First-principles data

the reaction SiH(CH3)3* → Si(CH3)3* + H* on Ru(0001) precovered with 9.8 O per nm², 1.02 nm² cell
functional: r2SCAN+rVV10//rev-vdW-DF2
remark: the same calculation in rev-vdW-DF2 missed its lab check on clean surfaces' barriers; any barrier to entering the layer is left out
transition-state level on the energy profile, with the gas-phase reactant as zero: -1.28 eV

the reaction Zn(C2H5)2* → Zn(C2H5)* + C2H5* on Mo(110) precovered with 3.6 C2H5 per nm², 1.12 nm² cell
functional: optB88-vdW//rev-vdW-DF2
remark: the same calculation in rev-vdW-DF2 missed its lab check on clean surfaces' barriers; the layer rearranges into a higher form than its reference, and a lower one may exist
transition-state level on the energy profile, with the gas-phase reactant as zero: -1.48 eV
transition-state energy relative to that on the clean surface, both referenced to the gas phase: 0.21 eV